DFT results

Crystal & Case & Theory & Remark & Result \\
\hline
reaction Ru(acac)3* + H* → Ru(acac)2* + Hacac* on Ru(0001) & Hacac: acetylacetone (enol), acac: acetylacetonate & harmonic transition-state theory on RPBE//rev-vdW-DF2 & an adsorbed state has a lower form, perhaps behind a barrier; only an estimate, as no saddle converged & base-10 logarithm of the per-site forward rate constant in s⁻¹ at 200 °C and unit coverages 3.4; base-10 logarithm of the per-site forward rate constant in s⁻¹ at 300 °C and unit coverages 5.1; base-10 logarithm of the per-site forward rate constant in s⁻¹ at 400 °C and unit coverages 6.3 \\
elementary step CH$_3$OH* → CH$_2$OH* + H* on F-covered Mo(110) with 7.1 preadsorbed F atoms per nm² & slab area 1.12 × 10⁻¹⁴ cm² per cell & harmonic transition-state theory on optB88-vdW//rev-vdW-DF2 & the same calculation in rev-vdW-DF2 missed its lab check on clean surfaces' barriers; the barrier may be too high, as the path starts above the reactants' lowest state; the layer rearranges into a higher form than its reference, and a lower one may exist & log10(k$_1$/s⁻¹), forward step, T = 200 °C 2.3; log10(k$_1$/s⁻¹), forward step, T = 300 °C 4.1; log10(k$_1$/s⁻¹), forward step, T = 400 °C 5.4 \\